Formula; Symmetry; Functional; Remark; Energy of formation [eV per atom]
TiV2Ru; Immm; hybrid DFT (HSE06); -; -0.50
ordered In0.8Al0.2P; R3m, rhombohedral; DFT (PBEsol); -; -0.26
LiInRuH6; P312, trigonal; r²SCAN+D3(BJ)-ATM; -; -0.15
Zr3FeZn2; P4/mmm; PET-OMat-S (machine-learned potential); -; -0.25
InScZnO4; R3m, rhombohedral; DFT (LDA); doubtful: it includes the strain energy of another functional's geometry; -2.51
Mg2CdHg4Te7; R3m, rhombohedral; optB88-vdW; doubtful: it includes the strain energy of another functional's geometry; -0.36
VSn2S6; R-3, rhombohedral; rVV10; -; -0.59
ordered Ba0.5Sr0.5FeN3; Fm-3m, cubic; WC; doubtful: it includes the strain energy of another functional's geometry; 0.34
MgAgTe2; Amm2, orthorhombic; PET-MAD-S 1.6 (machine-learned potential); -; -0.46
MgPt2; P-62m; PET-OMAD-S (machine-learned potential); -; -0.55
AgCu2Al; I-4m2; DFT (r2SCAN); -; -0.07
NbReSSe3; P3m1, trigonal; DFT (LDA); doubtful: it includes the strain energy of another functional's geometry; -0.63
BaCa2PSb; P4mm; DFT (r2SCAN); -; -1.24
PbHgSSe; P3m1, trigonal; DFT (PBEsol); -; -0.34
Zr2PdNi3Al2; P3m1; DFT (PBEsol); -; -0.68
Li3Ti3Ir3SnSi2; Imm2, orthorhombic; AM05; -; -0.79
MgZn2SSe2; Cm, monoclinic; r²SCAN+D3(BJ)-ATM; -; -1.09
Ta3TiV2Cu2; Pmm2; SevenNet-0 (machine-learned potential); -; 0.09
NbWS3Se; P3m1, trigonal; r²SCAN+D3(BJ); -; -1.04
AgTi4SnC2; P-6m2, hexagonal; PET-OMat-S (machine-learned potential); -; -0.63
Ba2CaMgZn2Se6; C2/m; SOGGA; -; -1.42
PbCdSn2Se4; Pmmm; DFT (r2SCAN); -; -0.53
Au2CdSnS3Se; Cm; PET-MAD-S 1.6 (machine-learned potential); -; -0.32
YScZn2; Fm-3m, cubic; DFT (LDA); -; -0.37